Simulation summary

When a substitutional hydrogen impurity at the arsenic site in ordered Ga$_{0.875}$Al$_{0.125}$As (F-43m) (site 16e of an ordered alloy, 4 Ga neighbours, ⟨d⟩ = 2.46 Å) is calculated with G0W0@r2SCAN + r2SCAN relaxation energies (remark: spin-orbit coupling matters here, and is left out; not converged with the cell's size; not checked against measurements), the (0/2−) charge transition level above the VBM is 1.27 eV.

We ran hybrid DFT (HSE06) on interstitial C in β-Ga2O3 (C2/m) (remark: a lower state may be missing; a charge may not be stable; the host's gap may be too narrow; this method missed its lab check) and found that its (0/−) charge transition level above the VBM is 3.64 eV, its (0/−) charge transition level below the CBM is 0.57 eV, its (−/2−) charge transition level above the VBM is 3.76 eV and its (−/2−) charge transition level below the CBM is 0.45 eV.